formula	space group	system	functional	remark	bulk modulus B [GPa]
titanium bismuth arsenide Ti2BiAs	R-3m	in the Zr2BiAs lattice	DFT-PBEsol	-	48
VPt8 intermetallic	I4/mmm	-	PET-OMat-S (machine-learned potential)	-	241
NiAu2	C2/m	-	EAM (force field)	-	153
Heusler Co2MnGa	Fm-3m	-	MACE-MPA-0 (machine-learned potential)	-	171
yttrium copper sulfide Y3CuS6	P-1	-	DFT-PBEsol	-	64
magnesium manganese mercury telluride MgMn2Hg2Te5	Imm2	-	PET-OMat-S (machine-learned potential)	-	36
Mn7Fe intermetallic	I4/mmm	-	SevenNet-0 (machine-learned potential)	-	226
Ta5C4N	R-3m	-	PET-OMat-S (machine-learned potential)	-	308
calcium cobalt germanide CaCoGe	Pnma	external pressure of 6 GPa	HISS	-	119
Zr3HfSi2C6	P3m1	-	PET-MAD-S 1.6 (machine-learned potential)	-	158
magnesium yttrium telluride MgY2Te4	R-3m	-	r2SCAN+D3(BJ)	-	30
zirconium aluminum oxide Zr2AlO	P63/mmc	-	DFT-PBEsol	-	149
NaAlS2	P-3m1	-	DFT (LDA)	-	68
SnCs2Cl4I2	I4/mmm	-	MACE-MPA-0 (machine-learned potential)	-	8
WCu4 intermetallic	I4/m	-	SevenNet-l3i5 (machine-learned potential)	-	183
YAgCuIn	F-43m	-	WC	-	98
lead iridium oxide Pb6IrO	P-31m	-	DFT-PBEsol	-	47
Pt4Co4Ga intermetallic	I4/mmm	-	DFT-PBEsol	-	226
Ti2Nb3Co5 intermetallic	P4/mmm	-	DFT-r2SCAN	-	212
LaTiO3	Imma	-	MACE-MPA-0 (machine-learned potential)	-	179
Cd4HgZnS6	P3m1	-	DFT-PBEsol	-	63
UNiSn2 intermetallic	P4/nmm	-	PET-OMat-S (machine-learned potential)	not the ground state	80
Sr2CaCoS6	P21/c	-	DFT-PBEsol	-	53
Mn3S2Se	P63mc	-	PET-OMat-S (machine-learned potential)	-	54